Simulation summary

CsPaF₆ (space group R3̄, no. 148) / r2SCAN / 1D u_rms(Cs) at 0 K: 0.051 Å / 1D u_rms(Pa) at 0 K: 0.041 Å / 1D u_rms(F) at 0 K: 0.082 Å